Calculated properties

polar orthorhombic (Pca21) ZrO2 with Fe on 12.5% of the cation sites and compensating vacancies on 3.12% of the O sites, stress-free, one quasi-random Zr28Fe4O62 cell | r2SCAN (remark: not checked against measurements; the polar phase is strongly distorted) | Hill-averaged bulk modulus: 177 GPa | Hill average of the shear modulus, μ_H: 79 GPa
tetragonal (P42/nmc) ZrO2 with N on 3.12% of the anion sites and F on 3.12% of the anion sites, unstrained Zr32O60N2F2 supercell | r²SCAN+rVV10 (remark: not checked against measurements) | Hill-averaged bulk modulus: 187 GPa | Hill average of the shear modulus, μ_H: 71 GPa